rev-vdW-DF2//r2SCAN+rVV10 run on NH2 adsorbed on α-cristobalite SiO2(101) with 4.9 single silanols per nm², coverage 0.61 per nm², intact (remark: the same calculation in r2SCAN+rVV10 missed its lab check) finished: adsorption energy (negative if bound) = -0.56 eV